| compound | symmetry | case | theory | relative spectral weight of the magnetic ions at the poorer edge of that gap [%] |
|---|---|---|---|---|
| monoclinic Ca2SnVO6 | P21/c | double counting: following, kelvin: 600 | PBEsol+DMFT at 600 K | 80 |
| orthorhombic MnFeTe2 | Pccm | double counting: following, kelvin: 600 | PBEsol+DMFT at 600 K | 67 |
| tetragonal Cs2Ag2CrS4 | P42/mcm | - | PBEsol+DMFT at 600 K | 48 |
| hexagonal CsCoCl3 (cesium cobalt trichloride) | P63/mmc | - | PBEsol+DMFT at 600 K | 91 |
| orthorhombic NaFeO2 (sodium ferrite) | Pna21 | - | PBEsol+DMFT at 600 K | 47 |
| Li2FeSiO4 | P21/c | - | PBEsol+DMFT at 600 K | 84 |
| monoclinic Mn3O5 | P2/m | double counting: following, kelvin: 600 | PBEsol+DMFT at 600 K | 46 |
| orthorhombic Na2FeSe2 | Ibam | double counting: following, kelvin: 600 | PBEsol+DMFT at 600 K | 74 |
| orthorhombic Cr3BO6 | Pnma | - | PBEsol+DMFT at 600 K | 74 |
| cubic CoIr2S4 | Fd-3m | double counting: following, kelvin: 600 | PBEsol+DMFT at 600 K | 25 |
| alpha-strontium manganite | P63/mmc | - | PBEsol+DMFT at 600 K | 61 |
| Li6FeCl8 Suzuki phase | - | - | PBEsol+DMFT at 600 K | 95 |
| trigonal Ba2CoPtO6 | P-3m1 | double counting: following, kelvin: 600 | PBEsol+DMFT at 600 K | 47 |
| tetragonal MnGa2Se4 (manganese gallium selenide) | I-4 | - | PBEsol+DMFT at 600 K | 0.0 |
| hexagonal Li2CrO3 | P6122 | double counting: following, kelvin: 600 | PBEsol+DMFT at 600 K | 68 |
| orthorhombic La2NiO4 | Cmce | - | PBEsol+DMFT at 600 K | 0.0 |
| tetragonal KLaTcO4 | P4/nmm | double counting: following, kelvin: 600 | PBEsol+DMFT at 600 K | 62 |
| orthorhombic Na2NiS2 | Ibam | double counting: following, kelvin: 600 | PBEsol+DMFT at 600 K | 0.0 |
| orthorhombic BaMnO4 (barium manganate) | P212121 | double counting: following, kelvin: 600 | PBEsol+DMFT at 600 K | 0.0 |
| orthorhombic Mg2NiO2(BO3) | Pbam | double counting: following, kelvin: 600 | PBEsol+DMFT at 600 K | 0.0 |
| hexagonal VCl3 (vanadium(III) chloride) | P63/mcm | double counting: following, kelvin: 600 | PBEsol+DMFT at 600 K | 0.0 |
| orthorhombic CaCrO3 | Pnma | double counting: following, kelvin: 600 | PBEsol+DMFT at 600 K | 0.0 |
| tetragonal RbKMnCl5 | P4/nmm | - | PBEsol+DMFT at 600 K | 42 |
| orthorhombic MgFeMoO4 | Imma | double counting: following, kelvin: 600 | PBEsol+DMFT at 600 K | 74 |